Li₂PdIn in F-43m, (110) surface plane, 6.7 Å thin film | PBEsol | mean density of states in a window of roughly ±0.2 eV centred on E_F 0.514 states/eV per atom
fcc Zn, (001) surface plane, 9.6 Å thin film | rSCAN (remark: doubtful: the k-mesh, or the interpolation on it, may be too coarse) | mean density of states in a window of roughly ±0.2 eV centred on E_F 0.357 states/eV per atom
RuRh in R-3m, (11-20) surface, 6.7 Å film | r²SCAN | mean density of states in a window of roughly ±0.2 eV centred on E_F 1.463 states/eV per atom
umangite (Cu₃Se₂), (100) surface plane, 6.4 Å thin film | r²SCAN | mean density of states in a window of roughly ±0.2 eV centred on E_F 0.766 states/eV per atom